Simulation summary

compound	symmetry	system	theory	remark	surface energy σ [J m⁻²]
BeCu₄Nd(101̄0) slab	P6̄m2, No. 187	-	r2SCAN	-	1.39
elemental terbium(101̄3) slab	P6₃/mmc, No. 194	-	r2SCAN+rVV10	-	1.19
LuCs₃I₆(1 0 1̄) slab	C2, No. 5	-	r2SCAN+rVV10	-	0.18
In₂Te(011̄1) slab	P3̄m1, No. 164	-	r2SCAN	-	0.23
Pd₄Te(1 5 0) slab	Fdd2, No. 43	-	r2SCAN	-	1.09
Tb₃P₂S(1 0 5) slab	Immm, No. 71	-	r2SCAN	-	1.01
zinc gallium sulfide(0 0 1) slab	P4̄2m, No. 111	-	r2SCAN	-	0.61
TiTa6Nb2	P-3m1	(11-21) surface	r2SCAN	-	2.63
V₂Cr₂MgS₈(0 0 1) slab	Imm2, No. 44	-	r2SCAN	-	0.32
ReSr₂LiO₆(1 1 2) slab	I4/m, No. 87	-	r2SCAN+rVV10	-	0.92
Rh4Zn3Sb	Im-3m	(321) surface	r2SCAN	-	1.77
Al₂Nb₃(1 1 1) slab	P4/mbm, No. 127	-	r2SCAN	-	2.46
Fe₄VTi₅(0 0 1) slab	P4/mmm, No. 123	-	r2SCAN	-	2.09
ScAgSe₂(011̄3) slab	P3m1, No. 156	-	r2SCAN	perhaps lowered by a distortion	0.44
orthorhombic perovskite RuPbO₃(1 1 0) slab	Pnma, No. 62	-	r2SCAN	-	0.89
Ti4SiC2	P63/mmc	(10-10) surface	r2SCAN	-	2.20
chalcopyrite-type LiPN₂(1 1 0) slab	-	-	r2SCAN+rVV10	-	2.27
CuHg2AlS4	I-42m	(001) surface	r2SCAN	may be polar	1.29
Ga₃NiZr₂(3 1 1̄) slab	Cm, No. 8	treated as non-magnetic	r2SCAN	-	1.66
Sc₂TeS₂(1 0 3) slab	Immm, No. 71	-	r2SCAN	-	0.50
ZnCu₂GeTe₂S₂(0 1 0) slab	Pmn2₁, No. 31	-	r2SCAN	-	0.17
Sc₆Te₂S(1 3 1̄) slab	P2₁/c, No. 14	-	r2SCAN	-	0.99
CdAg₂SiSeS₃(1 1 0) slab	Cm, No. 8	-	r2SCAN	-	0.44
GaV₅C₂(101̄1) slab	P6₃/mmc, No. 194	-	r2SCAN+rVV10	-	2.75